{"compound": "SbGaSe₂Te", "system": "isolated sheet", "method": "GGA-PBE", "energy of formation [eV/atom]": -0.22}
{"compound": "LaBiAl2O6", "space_group": "P42/mcm", "method": "vdW-DF-cx", "energy of formation [eV/atom]": -3.03}
{"compound": "In₃La", "space_group": "Pm3̄m, #221", "method": "GGA-PBEsol", "energy of formation [eV/atom]": -0.52, "observed": "formation enthalpy -209 kJ/mol (AuCu3 type, 298 K, calorimetry)"}
{"compound": "Mn₄P", "space_group": "Pm3̄m, #221", "method": "GGA-PBE", "remark": "not the ground state", "energy of formation [eV/atom]": 0.39}
{"compound": "InTaC₂", "space_group": "P6₃mc, #186", "method": "PET-OMat-S+D3(BJ) (machine-learned potential)", "energy of formation [eV/atom]": 0.51}
{"compound": "HfCo₃Si₄", "space_group": "Pm, #6", "method": "DFT-LDA", "energy of formation [eV/atom]": -0.60}
{"compound": "ordered PbSe₀.₇₅Te₀.₂₅", "space_group": "P4mm, #99", "method": "r²SCAN+rVV10", "energy of formation [eV/atom]": -0.62}
{"compound": "Fe₂Co₃Ni₃", "space_group": "P4̄m2, #115", "method": "PW91", "remark": "doubtful: it includes the strain energy of another functional's geometry", "energy of formation [eV/atom]": -0.06}
{"compound": "SnMoSe2S2", "space_group": "P3m1", "method": "PET-MAD-S 1.6 (machine-learned potential)", "remark": "doubtful: it includes the strain energy of another functional's geometry", "energy of formation [eV/atom]": -0.41}
{"compound": "Cs₂FCl", "space_group": "R3̄m, #166", "method": "DFT-LDA", "remark": "doubtful: it includes the strain energy of another functional's geometry", "energy of formation [eV/atom]": -2.45}
{"compound": "Ca₄CCl₄", "space_group": "I4/mmm, #139", "method": "r²SCAN", "energy of formation [eV/atom]": -1.77}
{"compound": "Sn2LaTaO6", "space_group": "R-3", "method": "PW91", "energy of formation [eV/atom]": -2.45}
{"compound": "ScInGa₂O₆", "space_group": "Cm, #8", "method": "r²SCAN", "remark": "doubtful: it includes the strain energy of another functional's geometry", "energy of formation [eV/atom]": -2.34}
{"compound": "HfGeO₄", "space_group": "Cmmm, #65", "method": "TPSS", "energy of formation [eV/atom]": -2.57}
{"compound": "CaMnBiBr", "space_group": "Pmm2", "method": "GGA-PBE", "remark": "not the ground state; doubtful: it includes the strain energy of another functional's geometry", "energy of formation [eV/atom]": -0.51}
{"compound": "C54 TiGe2", "space_group": "Fddd", "method": "MACE-MPA-0 (machine-learned potential)", "energy of formation [eV/atom]": -0.43}